Computed values

Sn3Pt2S8Se2 in P3m1, -0.5% uniaxial strain along [11-20] | HSE06+D3(BJ) | calculated bandgap energy: 0.95 eV
CaCdOSe in P6₃mc, #186 | HSE06 | calculated bandgap energy: 2.14 eV
Ta₃In in Cmmm, #65 | HSE06 | calculated bandgap energy: 0.00 eV
BaMg₂P₂O₈ in R3̄, #148 | PBEsol | calculated bandgap energy: 5.49 eV
Al₂BP₃ in P3m1, #156 | PBEsol | calculated bandgap energy: 0.83 eV
Ba₂HfSe₄ in I4/mmm, #139, (001)-plane biaxial strain: +1.5%, cell clamped out of plane | DD-RSH-CAM | calculated bandgap energy: 1.40 eV
BeGaAlTe₄ in I4̄, #82, +1.6% equibiaxial strain in (001) | PBEsol+D3(BJ)-ATM+SOC | calculated bandgap energy: 0.54 eV
Co2PdPt5 in I4/mmm, +2.4% uniaxial strain along [001] | PBEsol | calculated bandgap energy: 0.00 eV